First-principles data

Crystal, Symmetry, System, Functional, Remark, Calculated band gap [eV]
InGa₂Sc₃N₆, Amm2, -, HSE06, -, 1.4
Sc2Fe3Si, P63/mmc, "(10-10) surface, 8.5 Å film", HSE06, -, 0.0
(100) Hf₅CN₄ surface, C2/m, 4.6 Å thick layer, HSE06, -, 0.0
Nb₂Te, C2/m, -, r2SCAN, -, 0.0
(101) YGa₆ surface, P4/nbm, 4.6 Å thick layer, HSE06, -, 0.0
Co₄As₃PS₄, Cm, -, GW (G₀W₀@r2SCAN), doubtful, 0.9
(001) SnGe₂ surface, Imma, H-terminated 6.0 Å slab, HSE06, -, 1.4
SrAu4ZnIn, -, "(100) film, about 7 Å thick, with Pt for the outermost Au", HSE06, -, 0.0
CuAgAl2STe3, P1, -, LDA, -, 1.0
Au3Ge2, P-1, "(010) surface, 15.8 Å film", HSE06, -, 0.0
Pd2In, C2/m, "(110) surface, 14.7 Å film", HSE06, -, 0.0
ZrSnS₂Se₂, C2/m, "two-dimensional structure, number of layers: 2", r2SCAN+rVV10, -, 0.3
YCu2As2, P-3m1, "(11-20) surface, 8.1 Å film", HSE06, -, 0.0
MnGeSe4, P2/m, -, OFR2, -, 0.0
Ca₄Bi₂O, I4/mmm, -, DD-r2SCANH, -, 1.6
LaZn₅Ga₂, Immm, -, PBEsol, -, 0.0